Sc₄AsPTe₂ [#10] | r²SCAN | states at Fermi level with spin-orbit coupling 0.46 per eV per atom
AuIrLaGe₂ [#129] | r²SCAN | states at Fermi level with spin-orbit coupling 0.48 per eV per atom
SnTa₆Ti [#38] | r²SCAN | states at Fermi level with spin-orbit coupling 1.03 per eV per atom
Rh2HfIn [P4/mmm] | r²SCAN | states at Fermi level with spin-orbit coupling 0.40 per eV per atom